DFT results

## TiTaNbCo9 (space group Amm2, no. 38), +1% uniaxial strain parallel to [100]
PBE results
applied uniaxial stress (σ > 0 for tension): 1.653 GPa

## HgBa2CuO4 (space group P4/mmm), +0.5% uniaxial strain along [100]
PBEsol results
remark: doubtful
applied uniaxial stress (σ > 0 for tension): 0.566 GPa

## RhCuAl4 (space group I422), +3.6% uniaxial strain along [001]
PBEsol results
applied uniaxial stress (σ > 0 for tension): 4.750 GPa

## ordered In0.4Ga0.6Sb (space group Imm2, no. 44), -1.2% uniaxial strain parallel to [100]
optB88-vdW results
applied uniaxial stress (σ > 0 for tension): -0.752 GPa

## CoNi2Si6 (space group I4/mmm, no. 139), +2% uniaxial strain parallel to [100]
revPBE results
remark: doubtful
applied uniaxial stress (σ > 0 for tension): 3.382 GPa

## Ge2Si (space group Pmn21), -3% uniaxial strain along [001]
LDA results
applied uniaxial stress (σ > 0 for tension): -2.798 GPa

## tantalum pentoxide (Ta2O5) (space group Cmmm, no. 65), -1.5% uniaxial strain parallel to [001]
PBE results
applied uniaxial stress (σ > 0 for tension): -10.94 GPa

## RuIrNiCu (space group Pmm2, no. 25), -1% uniaxial strain parallel to [100]
PBE results
remark: doubtful
applied uniaxial stress (σ > 0 for tension): -3.668 GPa

## CdCuO2 (space group R3m, no. 160), +1% uniaxial strain parallel to [0001]
PBE results
remark: doubtful
applied uniaxial stress (σ > 0 for tension): 0.765 GPa

## ordered WSe0.25Te1.75 (space group P3m1, no. 156), -3% uniaxial strain parallel to [1-100]
rev-vdW-DF2 results
applied uniaxial stress (σ > 0 for tension): -4.382 GPa

## zinc blende ZnS (space group F-43m, no. 216), +1% uniaxial strain parallel to [111]
LDA results
remark: doubtful
applied uniaxial stress (σ > 0 for tension): 1.190 GPa

## Cu2Sc2S3Se (space group C2), -2% uniaxial strain along [100]
PBEsol results
remark: doubtful
applied uniaxial stress (σ > 0 for tension): -0.575 GPa

## In2GaSb3 (space group Imm2, no. 44), +3.6% uniaxial strain parallel to [100]
r²SCAN results
applied uniaxial stress (σ > 0 for tension): 2.150 GPa

## Pt3Cu (space group Pmmm), -2.4% uniaxial strain along [001]
PBE results
remark: doubtful
applied uniaxial stress (σ > 0 for tension): -6.080 GPa

## Co3Pt2Pd (space group P4/mmm, no. 123), +0.8% uniaxial strain parallel to [110]
SevenNet-l3i5 (machine-learned potential) results
applied uniaxial stress (σ > 0 for tension): 0.970 GPa

## W3MoO12 (space group Amm2), +2.4% uniaxial strain along [010]
r²SCAN results
applied uniaxial stress (σ > 0 for tension): 5.452 GPa